DFT results

We ran RPBE on Na4SrSI4 [Pmmn] (compare: mixture) and found that its volume in RPBE is 35.51 Å³ per atom and its formation energy in RPBE is -1.395 eV per atom. We ran RPBE on Be3P2 [Ia-3] (compare: elements) and found that its volume in RPBE is 13.53 Å³ per atom and its formation energy in RPBE is -0.241 eV per atom.